crystal & functional & remark & segregation energy relative to the most stable site in bulk Ag (negative = favourable) [eV] \\
\hline
Te diffusion in the Σ9 symmetric tilt grain boundary of fcc Ag with (221) boundary plane and [1-10] tilt axis & PBEsol & the same calculation in r2SCAN missed its lab check & -0.34 \\